Simulation summary

1. Ni$_{3}$MoO$_{4}$(TeO$_{3}$)$_{2}$ in P2$_{1}$2$_{1}$2$_{1}$, No. 19: r2SCAN+U electron effective mass 15.00 m₀
2. Al$_{2}$O$_{3}$ in Pbca, No. 61: DFT (r2SCAN) r²SCAN bandgap excluding SOC 6.71 eV; vs experiment: Al2O3 (α, R-3c): band gap 8.8 eV (direct)
3. PdPt4Ag in P4/mmm: DFT (r2SCAN) abs. cross section per particle volume (small sphere in water, 400–700 nm) 13 μm²/μm³, abs. cross section per particle volume (small sphere in water, 700–1350 nm) 2.4 μm²/μm³
4. CaYCuSe$_{2}$S in Cmcm, No. 63: hybrid DFT (HSE06) calculated E$_{g}$ 1.86 eV
5. Au$_{3}$InAl in P2$_{1}$/m, No. 11: DFT (r2SCAN) density of states at the Fermi level with spin-orbit coupling 0.26 per eV per atom
6. C$_{16}$H$_{10}$Cu$_{3}$N$_{7}$S$_{3}$ in P1, No. 1: r2SCAN+SOC VB spin splitting 3 meV, valence-band spin-splitting coefficient α 0.08 eV Å, energy separation of the spin-split conduction bands 0.00 meV
7. C$_{24}$H$_{40}$N$_{2}$Si$_{2}$ in P$\bar{1}$, No. 2: r2SCAN+rVV10 E$_{form}$ -0.13 eV per atom
8. Ba$_{2}$CrNpS$_{6}$ in C2/m, No. 12: DFT (r2SCAN) hull distance 61 meV per atom, energy of cohesion 4.76 eV per atom, crystallographic density D$_{x}$ 5.20 g/cc, ΔH$_{f}$ (incl. SOC) -1.804 eV per atom
9. Cs$_{2}$AgCu$_{2}$F$_{7}$ in I4/mmm, No. 139: DFT (r2SCAN) E$_{form}$ -2.09 eV per atom
10. Sr$_{5}$Pd$_{2}$Ag$_{2}$ in Cmce, No. 64: DFT (r2SCAN) average Bader charge of Sr 1.26 e, average Bader charge of Pd -1.70 e, average Bader charge of Ag -1.46 e
11. WCrMn in Imma, No. 74: DFT (r2SCAN) unsigned on-site spin magnetic moment (Mn, w/ SOC) 2.01 Bohr magnetons
12. Ra$_{2}$YbBiO$_{6}$ in Fm$\bar{3}$m, No. 225: DFT (r2SCAN) unsigned on-site spin magnetic moment (Yb, w/ SOC) 0.85 Bohr magnetons
13. ScGa3Al2 in Cmmm: DFT (r2SCAN) absolute value of eQV_zz/h at the aluminum nucleus 2.89 MHz, highest zero-field quadrupole resonance frequency of the Al nuclei 0.797 MHz
14. Zr$_{2}$AuAl$_{2}$ in C2/m, No. 12: DFT (r2SCAN) zirconium 4d density of states at the Fermi energy per eV per zirconium atom 0.73, gold 5d density of states at the Fermi energy per eV per gold atom 0.091, aluminum 3p density of states at the Fermi energy per eV per aluminum atom 0.19
15. La$_{2}$CoIr$_{3}$P$_{4}$ in P$\bar{4}$m2, No. 115: DFT (r2SCAN) E$_{form}$ -1.09 eV per atom
16. YCo2Cu in R3m: DFT (r2SCAN) net spin moment 0.66 μB/atom
17. MgZr$_{2}$Cu in P4mm, No. 99: DFT (r2SCAN) shortest Mg–Cu distance 2.74 Å, shortest Zr–Cu distance 2.83 Å, closest Zr–Zr contact distance 3.13 Å
18. Y$_{3}$Ni$_{5}$Si in Imma, No. 74: DFT (r2SCAN) bare intraband plasma frequency ħω_p 2.79 eV, minimum unscreened plasma energy over polarizations 2.31 eV, energy of the lowest plasmon mode 14.68 eV, −ε$_{1}$/ε$_{2}$ at 633 nm 0.21, total solar absorptance of an opaque surface 42 %, VLT (10 nm film) 29 %
19. TiMoAl$_{2}$ in P4/mmm, No. 123: DFT (r2SCAN) CIELAB lightness 80, a* coordinate in CIELAB color space -1, CIELAB b* 8, C* 8
20. WMn$_{4}$Ru in F$\bar{4}$3m, No. 216: DFT (r2SCAN) tungsten 5d density of states at the Fermi energy per eV per tungsten atom 0.58, manganese 3d density of states at the Fermi energy per eV per manganese atom 0.77, ruthenium 4d density of states at the Fermi energy per eV per ruthenium atom 0.75
21. InSe$_{3}$ in P1, No. 1: r2SCAN+rVV10 In 5s orbital occupancy per atom 1.1, normalized first moment of the occupied In 5s projected density of states about the VBM -6.16 eV, In 5p orbital occupancy per atom 1.6, Se 4p orbital occupancy per atom 4.3, normalized first moment of the occupied Se 4p projected density of states about the VBM -2.92 eV
22. HfNi$_{2}$B$_{4}$ in Immm, No. 71: DFT (r2SCAN) Re ε$_{r}$ at 633 nm wavelength 0.03, imaginary relative permittivity (2nk) at 633 nm 21
23. La$_{3}$Cu$_{2}$Si$_{4}$ in C2/m, No. 12: DFT (r2SCAN) Re ε$_{r}$ at 633 nm wavelength 2.8, imaginary relative permittivity (2nk) at 633 nm 16
24. Na3Cd2Cl7 in Cmc21: DFT (r2SCAN) calculated E$_{g}$ 3.85 eV
25. ordered Zr$_{0.5}$Ti$_{0.5}$Zn$_{3}$ in P$\bar{6}$m2, No. 187: DFT (r2SCAN) electric field gradient V$_{zz}$ at Zr 5.38 ×10²¹ V/m², η of the EFG at Zr 0.00, absolute value of eQV_zz/h at the zirconium nucleus 22.9 MHz, highest zero-field quadrupole resonance frequency of the Zr nuclei 6.87 MHz, electric field gradient V$_{zz}$ at Ti 1.44 ×10²¹ V/m², η of the EFG at Ti 0.00
26. Sc4RhCu2Zn in R-3m: DFT (r2SCAN) average Bader volume per Sc atom 11.3 Å3, average Bader volume per Rh atom 27.1 Å3, average Bader volume per Cu atom 21.3 Å3, average Bader volume per Zn atom 22.9 Å3
27. CsRb2Ge2Br7 in C2/m: r2SCAN+rVV10 electric field gradient V$_{zz}$ at Cs 1.87 ×10²¹ V/m², η of the EFG at Cs 0.20, absolute value of eQV_zz/h at the cesium nucleus 0.155 MHz, highest zero-field quadrupole resonance frequency of the Cs nuclei 0.033 MHz, electric field gradient V$_{zz}$ at Rb -1.48 ×10²¹ V/m², η of the EFG at Rb 0.09
28. Rb$_{3}$Mn$_{2}$Br$_{8}$ in R$\bar{3}$m, No. 166: r2SCAN+U+rVV10 net spin moment 0.69 μB/atom
29. C$_{10}$H$_{10}$Cl$_{2}$N$_{2}$OS in P$\bar{1}$, No. 2: r2SCAN+rVV10 average Bader charge of C 0.27 e, average Bader charge of H 0.17 e, average Bader charge of O -1.23 e, average Bader charge of N -1.33 e, average Bader charge of S 0.03 e, average Bader charge of Cl -0.28 e
30. CsAg$_{2}$InBr$_{6}$ in R3, No. 146: r2SCAN+rVV10 In 5p orbital occupancy per atom 1.5, Br 4p orbital occupancy per atom 5.5, normalized first moment of the occupied Br 4p projected density of states about the VBM -2.41 eV
31. EuAl2Te4 in P4/nbm: r2SCAN+rVV10 E$_{form}$ -0.97 eV per atom
32. Rb2AcNpTe4 in P2/m: r2SCAN+rVV10 average Bader volume per Rb atom 30.3 Å3, average Bader volume per Ac atom 27.5 Å3, average Bader volume per Np atom 24.8 Å3, average Bader volume per Te atom 53.6 Å3